Calculated properties

We ran r²SCAN on layered perovskite Sr₂Nb₂O₇ (Cmc2₁, No. 36) and found that its energy given off on taking up solid Si is 1.37 eV per Si atom and its mass that the first step takes up as Si is 5.9 %. When M'-YTaO₄ (P2/c, No. 13) is calculated with r²SCAN, the energy given off on taking up solid Si is 0.67 eV per Si atom and the mass that the first step takes up as Si is 15.6 %. When PaTaO5 (Pmma) is calculated with r²SCAN (remark: the crystal is unstable), the energy given off on taking up solid Si is 0.96 eV per Si atom. When double perovskite Ba₂ScTaO₆ (Fm3̄m, No. 225) is calculated with r²SCAN, the energy given off on taking up solid Si is 0.52 eV per Si atom and the mass that the first step takes up as Si is 8.7 %. We ran r²SCAN on orthorhombic LaTaO₄ and found that its energy given off on taking up solid Si is 0.78 eV per Si atom and its mass that the first step takes up as Si is 9.8 %. When fergusonite LuNbO4 (C2/c) is calculated with r²SCAN, the energy given off on taking up solid Si is 1.11 eV per Si atom and the mass that the first step takes up as Si is 15.7 %. When Ra2ScNbO6 (Fm-3m) is calculated with r²SCAN, the energy given off on taking up solid Si is 1.13 eV per Si atom and the mass that the first step takes up as Si is 7.6 %. When brookite (TiO₂) is calculated with r²SCAN, the energy given off on taking up solid Si is 1.03 eV per Si atom and the mass that the first step takes up as Si is 5.3 %.